DFT results

PBEsol predicts that Pd6Zn2B in Fm-3m has a ΔH<sub>f</sub> of -0.41 eV/atom. r2SCAN+D3(BJ) gives ZrSn<sub>3</sub>S<sub>8</sub> in P3m1 a ΔH<sub>f</sub> of -0.92 eV/atom. PBEsol predicts that Si<sub>5</sub>CGe<sub>4</sub> in Cm has a ΔH<sub>f</sub> of 0.18 eV/atom. r2SCAN+D4 gives Ba8CuGa2 in C2/m (remark: doubtful: it includes the strain energy of another functional's geometry) a ΔH<sub>f</sub> of -0.12 eV/atom.